optB88-vdW//rev-vdW-DF2 run on reaction Al(N(CH3)2)(iPr-amd)* → Al(iPr-amd)* + N(CH3)2* on Al-terminated Ni2Al3(10-11), iPr-amd: N,N'-diisopropylacetamidinate (remark: this method puts whole depositions too far uphill) finished: surface reaction energy ΔE, each adsorbate in its own cell = -0.01 eV
DFT (r2SCAN) run on Al in Fm-3m, Ar interstitial (Arᵢ), lowest-energy site, kick-out configuration with Ar on the Al site, Ar coordinated by 15 Al, host Al displaced from lattice sites finished: Bader charge on Ar = -0.27 e, Bader atomic volume of argon = 17.7 Å^3
TASK on r2SCAN geometries run on Zn₂SnO₄ (P₄₁₂₂) with Zr at 1.5×10²¹ cm⁻³ on 6.25% of Zn sites, periodic supercell, dopant charge state q = 0, site next to 6 O, undoped r2SCAN cell parameters, site point group 2, SOC not included (remark: the same calculation in HSE06 missed its lab check; another form is close in energy, and other methods may prefer it) finished: calculated Eg(doped) − Eg(undoped), taken between host-like band edges = -0.049 eV
DFT (r2SCAN) run on Ru in P63/mmc, cleavage through a sheet of Pt on Ru sites in the (0001) plane, 3.95 Pt per nm² or 1 per 4 primitive cells of the plane, neutral cell, cut between atomic planes 2.13 Å apart, with Pt on the relaxed surface after cleaving finished: work function (of the face with Pt) = 5.13 eV
r2SCAN ΔSCF on r2SCAN+rVV10 geometries run on clean (100) surface of TiN, C atom (in C4H10N; bonded to 2 H, N and C; one of 2 alike) of the adsorbed product of the step SiH2(NEt2)2 → SiH2(NEt2)* + NEt2*, θ = 0.86 nm⁻² (remark: not checked against measurements; the program warned about the relaxation's electronic state; the product may have lower forms; the hole is probably overscreened in this small cell) finished: core-level C 1s binding-energy shift (relative to C bonded to 2 H, N and C in gaseous SiH2(NEt2)2, after adding the adsorbate-free surface's work function) = -2.12 eV, final-state (screening) part of the C 1s shift (relative to C bonded to 2 H, N and C in gaseous SiH2(NEt2)2, after adding the adsorbate-free surface's work function) = -2.04 eV
rev-vdW-DF2 run on Al(CH3CH(CH2)CH3)2Cp adsorbed on Al-terminated NiAl(100) (remark: a bond is so stretched that an adsorbate may be little more than its pieces; an adsorbate's ring lies on the surface, and has nearly left its metal) finished: shortest Al(adsorbate)–Al(surface) bond length = 2.64 angstrom, shortest C-Al distance (adsorbate C, surface Al) = 2.03 angstrom, d_max(Al-C) within the adsorbate = 2.01 angstrom, longest C–C bond in the adsorbed species = 1.56 angstrom, length of the Al–H bond in the adsorbed state = 1.99 angstrom
PW6B95-D3(BJ)//ωB97X-D3(BJ) run on pre-reaction complex of Cu(acac)2 with (CH₃)₃CNH₂ in the gas-phase protolysis giving Cu((CH₃)₃CNH)(acac) and Hacac, doublet; Hacac: acetylacetone (enol), acac: acetylacetonate (remark: not checked against measurements) finished: 298 K enthalpy referenced to the isolated reactants = -50.7 kJ mol⁻¹
DD-PBE0 on HSE06 geometries run on β-Si3N4 in P63/m, Nb on Si's site, charge -1, spin 1, about Cs symmetry, nucleus: Nb with 5 N at 1.96 to 2.60 Å, part of the defect and with the most spin (remark: transition-metal guests' couplings missed their lab check; much of the isotropic part may be the PAW potential's error; the PAW potential put a test molecule's isotropic part far off; the orbital term is left out, and may be large) finished: A_iso(⁹³Nb) = -193 MHz
DFT (r2SCAN) run on a-In–Ga–Zn–O with cation ratio In:Ga:Zn = 1:1:2, Zn atom (bonded to 4 O; 3.87 Å from the defect) at an O vacancy holding one H (charge -1; as H on metal; the missing O was bonded to 2 In and 2 Zn; nearest metals Zn at 1.9 Å, In at 2.1 Å, Zn at 2.7 Å, In at 3.0 Å and Ga at 3.2 Å) (remark: not checked against measurements; a learned potential made the glass; metals trap two of the electrons, and in HSE06 such forms are almost never as stable as charge +1; without the cell's charged background, about 0.2 eV higher per unit of positive charge; with the core hole its sign may differ) finished: initial-state Zn 1s core-level binding energy shift relative to the Zn average in the defect-free film = 0.19 eV, initial-state chemical shift of the Zn 1s XPS binding energy from the same atom's defect-free value = 0.01 eV
PW6B95-D3(BJ)//ωB97X-D3(BJ) run on vapor-phase conversion of Pt(CH₂CHCH₂)₂ and GeH₄ into PtH(CH₂CHCH₂) and GeH₃CH₂CHCH₂ by exchange of ligands (remark: not checked against measurements) finished: enthalpy of the singlet transition state for step 2 of 2 relative to the separated reactants at 298 K = 79.7 kJ mol⁻¹
BEEF-vdW on rescaled rev-vdW-DF2 geometries run on subsurface Cl_i beneath Co/Si-terminated CoSi(100), 1.3 Cl atoms/nm², lowest-energy site 2.15–4.3 Å below the surface (remark: the same calculation in rev-vdW-DF2 missed its lab check on pure metals; the clean slab may be magnetic; metastable, as a structure with a displaced host atom lies over 1 eV lower) finished: absorption energy of chlorine with respect to gaseous HCl minus half a molecule of H₂ (negative values are exothermic) = 8.75 eV
harmonic transition-state theory on r2SCAN+rVV10//rev-vdW-DF2 run on elementary step CH₃OH* → CH₃* + OH* over Mo(110) at an (EtCp) precoverage of 2.3 per nm², cell cross-section 1.75 nm^2 (remark: the same calculation in rev-vdW-DF2 missed its lab check on clean surfaces' barriers) finished: lg(k_fwd/s⁻¹) at 200 °C = 2.3, lg(k_fwd/s⁻¹) at 300 °C = 4.0, lg(k_fwd/s⁻¹) at 400 °C = 5.3, log₁₀(k_−1/s⁻¹), reverse step, per site with θ = 1 for each reacting adsorbate, T = 300 °C = -15.2, log10 γ (reaction probability per gas-phase collision with the surface, no blocking by the layer, 300 °C) = -7.4